{"compound": "Bi₂Ge₂S₅", "space_group": "P3̄m1", "method": "r²SCAN+rVV10", "percent change in lattice parameter a per 1% change in volume": 0.18, "axial strain εc (%) at a volume strain of 1%": 0.64}
{"compound": "Sb₂SnTe₄", "space_group": "R3̄m", "method": "r²SCAN+rVV10", "percent change in lattice parameter a per 1% change in volume": 0.19, "axial strain εc (%) at a volume strain of 1%": 0.61}